DFT results

CoSi2 (space group Fm-3m), cleavage through a sheet of W on Co sites in the (111) plane, fluorite-type structure, 2.05 W per nm² or 1 per 4 primitive cells of the plane, neutral cell, cut between atomic planes 1.53 Å apart, with Si outermost on both sides by PBEsol on rescaled r²SCAN geometries (remark: not checked against measurements) => change in the relaxed work of separation per W atom (its segregation energy from the crystal to the new surface, negative if it embrittles) -0.81 eV, relative change in the relaxed work of separation (from the pure crystal's) -7.7 %, relaxed work of separation (both faces together) 3.16 J/m²